## tetragonal Cr1 N4 Ti3 (P4/mmm, tetragonal)
PBEsol results
density of states within about 0.4 eV of the Fermi energy: 0.447 states/eV per atom
spin polarization around the Fermi energy: 9.12 %
maximum site-projected spin moment: 2.137 Bohr magnetons

## tetragonal Ga1 Se4 V1 (I-4, tetragonal), Cd atom occupying a Ga lattice site (Cd_Ga), 20% Cd-doped
PBEsol results
unit-cell parameter a: 5.460 Å
c: 10.17 Å
average distance from the dopant site to its 4 nearest neighbors: 2.625 Å
volumetric strain based on volume per atom: 0.727 %